orthorhombic NbIr (space group Pmma), (100)-oriented surface, outermost layer NbIr, subsurface NbIr; r²SCAN; outward shift δz of outer Nb atoms with respect to mid-slab: 0.13 Å; outward shift δz of outer Ir atoms with respect to mid-slab: -0.17 Å
NbS3-I, Se incorporated on the S sublattice, most favourable growth environment for this defect, position 2i, (x, y, z) = (0.38, 0.38, 0.19); r2SCAN+rVV10 with HSE06 band edges (remark: further charges may be stable); defect formation energy E^f for a mid-gap Fermi level: 0.19 eV
orthorhombic MoO3 (space group Cmcm), (110)-oriented surface, outermost layer O, subsurface Mo, from the bulk band edges; r²SCAN; conduction band minimum below the vacuum level: 6.05 eV; vs observed: MoO3 (Pnma): electron affinity = 6.4 eV
2H-WS2 (space group P63/mmc), Cl on S's site next to Re on W's site; HSE (remark: shallow levels aren't counted); most positive stable charge state: 1 e; lower limit of the stable charge-state range: 0 e
tetragonal Al2AsP (space group P-4m2), As-on-P antisite, at the chemical potential limit most favorable to the defect; r2SCAN with HSE06 band edges; defect formation energy at the valence band maximum (q = 0): 0.01 eV
tetragonal In2AsP (space group P-4m2), (112)-oriented surface, outermost layer In2AsP, subsurface In2AsP; r2SCAN+rVV10; surface energy σ: 0.76 J/m²
Cu(IO3)2 (space group P21), (10-1) surface, ending in O (out of IO) over O, I (out of IO) and IO, from the bulk band edges; r²SCAN; VBM depth below vacuum: 6.75 eV
monoclinic Ga2O3, C–C complex (C_{O}–C_{O}); r²SCAN (remark: C_O–C_O(+4) may not be converged; the host may rearrange around C_O–C_O(+4)); trap level Et − Ev (4+/2+): 0.66 eV
rhombohedral Eu2PI (space group R-3m), (10-11)-oriented surface, outermost layer half a layer of I, subsurface Eu; r2SCAN+rVV10; direction-averaged surface stress (tensile positive): 0.2 N/m
cubic Mg2RhPt (space group Fm-3m), (100)-oriented surface, outermost layer half a layer of RhPt, subsurface 2 Mg; r²SCAN; surface energy σ: 2.01 J/m²
orthorhombic HoMoB4 (space group Pbam), C incorporated on the B sublattice, Wyckoff position 4h (0.11, 0.55, 0.5), at the chemical potential limit most favourable to the defect; r2SCAN with HSE06 band edges (remark: further charges may be stable); defect formation energy E^f for a mid-gap Fermi level: 0.57 eV
monoclinic Sr2CrSbO6 (space group C2/m), neutral vacancy on the O sublattice, 4i, frac. coords. 0.25 0 0.2, μ_O at the O-rich limit; r2SCAN+U; energy of formation: 4.45 eV